Formula, Symmetry, System, Theory, Remark, Result
monoclinic YPuBr6, "C2, monoclinic", -, hybrid DFT (HSE06), -, computed bandgap in the monolayer limit 3.51 eV
h-boron nitride, "P63/mmc, hexagonal", N(B)–H(i) pair, DFT (r2SCAN), the host may rearrange around N_B(-1), complex binding energy (energy released on pairing) for N(B)[−1] + H(i)[−1] → (N(B)-H(i))[−2] 1.61 eV
rhombohedral CdPdF6, "R-3, rhombohedral", Cd(Pd) defect, r2SCAN with HSE06 band edges, further charges may be stable, no. of unpaired electrons for defect charge 0 2; no. of unpaired electrons for defect charge -1 1; no. of unpaired electrons for defect charge -2 0.00
orthorhombic CdBe2Se3, "Fdd2, orthorhombic", "Cd(i) defect, optimal growth conditions for forming the defect", r2SCAN with HSE06 band edges, -, E_form (EF at midgap) 3.75 eV
monoclinic La2GaN3, "C2/c, monoclinic", Cr(Ga) defect, r2SCAN with HSE06 band edges, further charges may be stable, emission linewidth at room temperature for hole capture by the +2 charge state 0.48 eV
cubic cesium hexachloroiridate (Cs2IrCl6), "Fm-3m, cubic", "(110) surface, outermost layer 2 Cl, subsurface Cs2IrCl2, from the bulk band edges", r2SCAN+rVV10, -, valence band maximum below the vacuum level 6.2 eV
chalcopyrite Ga0.5Al0.5As, -, "vanadium substitutional on Ga, optimal growth conditions for forming the defect", r2SCAN with HSE06 band edges, -, E_form (EF at midgap) 1.22 eV
ErCuSn, P63/mmc, "(11-21) surface, ending in half a plane of Er over CuSn", DFT (r2SCAN), -, WF 3.8 eV
GaAsO4, C2221, "(110) surface, ending in GaO over O, from the bulk band edges", DFT (r2SCAN), -, conduction band minimum below the vacuum level 5.0 eV
AgPdF6, P-1, "(100) surface, ending in F over 2 F, from the bulk band edges", hybrid DFT (HSE06), -, conduction band minimum below the vacuum level 8.2 eV
cubic HoRh(100), "Pm-3m, cubic", "outermost layer half a plane of Rh, subsurface Ho", DFT (r2SCAN), -, average surface stress (fxx + fyy)/2 (positive in tension) -0.9 N/m
monoclinic Ta2PdS6, "C2/m, monoclinic", V(Ta) defect, r2SCAN+rVV10 with HSE06 band edges, -, (+1/0) defect level above the top of the valence band 0.12 eV; (+1/0) defect level below the bottom of the conduction band 0.18 eV; (0/−1) defect level above the top of the valence band 0.14 eV; (0/−1) defect level below the bottom of the conduction band 0.16 eV
orthorhombic rubidium cadmium chloride (RbCdCl3), "Pnma, orthorhombic", V(Rb) defect, r2SCAN+rVV10 with HSE06 band edges, further charges may be stable, no. of unpaired electrons for defect charge 0 1; no. of unpaired electrons for defect charge -1 0.00
trigonal ordered CdSe0.5S0.5, "P3m1, trigonal", "Cr(Cd) defect, Wyckoff position 1b at (1/3, 2/3, 0.48)", hybrid DFT (HSE06), -, (+1/0) defect level above the top of the valence band 0.63 eV; (+1/0) defect level below the bottom of the conduction band 1.10 eV
wurtzite aluminum nitride, "P63mc, hexagonal", Ca(Al)–V(Al) pair, DFT (r2SCAN), Ca_Al–v_Al(+2) can rearrange into a lower defect; the host may rearrange around Ca_Al–v_Al(+2); Ca_Al–v_Al can rearrange into a lower defect; v_Al can rearrange into a lower defect, complex binding energy (energy released on pairing) for Ca(Al)[+1] + V(Al)[+1] → (Ca(Al)-V(Al))[+2] 1.48 eV
Cd0.125Zn0.875GeP2, "I-42d, tetragonal", random solid solution, hybrid DFT (HSE06), -, computed SOC-corrected band gap 1.89 eV; computed smallest valence-to-conduction band separation at the same k-point 2.12 eV; computed bowing parameter b of the energy gap 0.15 eV
monoclinic HfO2, P21/c, Sr on Hf's site next to Sr on Hf's site, DFT (r2SCAN), the host may rearrange around Sr_Hf–Sr_Hf(-2), (−2/−4) defect level above the top of the valence band 1.35 eV
monoclinic K3Cd2SbO6, "C2/m, monoclinic", In(Cd) defect, r2SCAN with HSE06 band edges, further charges may be stable, (+1/0) defect level above the top of the valence band 3.28 eV; (+1/0) defect level below the bottom of the conduction band 0.05 eV
orthorhombic Mn2SnS4(201), "Cmmm, orthorhombic", "outermost layer Mn2SnS4, subsurface Mn2SnS4", DFT (r2SCAN), -, average surface stress (fxx + fyy)/2 (positive in tension) 0.6 N/m
monoclinic Ni2Cu8Au, "C2/m, monoclinic", "V(Ni)[0] defect, Ni-rich", DFT (r2SCAN), -, formation energy before relaxation 1.15 eV; change in net magnetic moment 0.0 μ_B
paracelsian-type SrGa2Si2O8, -, "Ga(Si) defect, on the 4e position, fractional coordinates 0.06, 0.08, 0.74", hybrid DFT (HSE06), further charges may be stable, (0/−1) defect level above the top of the valence band 1.32 eV; (0/−1) defect level below the bottom of the conduction band 4.65 eV
hexagonal Y7Rh3, "P63mc, hexagonal", isolated Sc impurity, DFT (r2SCAN), it replaces Y, ΔH_sol at saturation 0.22 eV; ΔV -7.0 Å³ per solute atom
hexagonal LiBaAs, "P-6m2, hexagonal", Ge(As) defect, r2SCAN+rVV10 with HSE06 band edges, -, no. of unpaired electrons for defect charge +1 2; no. of unpaired electrons for defect charge 0 1; no. of unpaired electrons for defect charge -1 0.00
orthorhombic BaLa2Cr2TiO9(110), "Cmmm, orthorhombic", "outermost layer BaO, subsurface CrO2, from the bulk band edges", hybrid DFT (HSE06), -, valence band maximum below the vacuum level 3.6 eV
tetragonal Sr3GeO5, "P4/ncc, tetragonal", Sb(Ge) defect, r2SCAN with HSE06 band edges, further charges may be stable, zero-phonon line (ZPL) for hole capture at q = -1 2.42 eV; structural relaxation energy after a defect of charge -1 captures a hole 0.98 eV; average vibrational quantum for hole capture by a center of charge -1 45 meV; lower limit on the Huang–Rhys factor for hole capture by a center of charge -1 21.9; classical activation barrier to radiationless hole capture at a centre of charge -1 0.53 eV; peak photon energy emitted if hole capture by the -1 charge state is radiative 1.44 eV
orthorhombic ZnBeTe2, "Pmn21, orthorhombic", "V(Te) defect, Wyckoff position 2a (0, 0.1, 0.38)", r2SCAN+rVV10 with HSE06 band edges, further charges may be stable, zero-phonon line (ZPL) for hole capture at q = -2 1.48 eV; structural relaxation energy after a defect of charge -2 captures a hole 0.43 eV; peak photon energy emitted if hole capture by the -2 charge state is radiative 1.06 eV; emission linewidth at room temperature for hole capture by the -2 charge state 0.36 eV
monoclinic SnTeSe4, "C2/m, monoclinic", -, r2SCAN+rVV10, -, E_exf 18.3 meV Å⁻²; energy cost per atom of exfoliating a layer 80 meV per atom; monolayer IP 5.71 eV
Cu3Si, I4/mmm, "(101) surface, ending in Si over Cu and Cu", DFT (r2SCAN), -, WF 4.9 eV
orthorhombic Ca5Te3O14(110), "Cmce, orthorhombic", "outermost layer O, subsurface Ca, from the bulk band edges", DFT (r2SCAN), -, valence band maximum below the vacuum level 4.8 eV
orthorhombic Cd2ZnSe2S, "Cmc21, orthorhombic", "Li(Zn) defect, optimal growth conditions for forming the defect", r2SCAN+rVV10 with HSE06 band edges, -, ΔEf(q = 0) with the Fermi energy at the VBM 1.09 eV; ΔEf(q = -1) with the Fermi energy at the VBM 1.18 eV
SnSbSe2Br, P21/m, -, r2SCAN+rVV10, -, computed energy gap 0.8 eV
cubic lead sulphide (PbS), "Pm-3m, cubic", "(211) surface, outermost layer PbS, subsurface PbS", DFT (r2SCAN), -, average surface stress (fxx + fyy)/2 (positive in tension) -0.6 N/m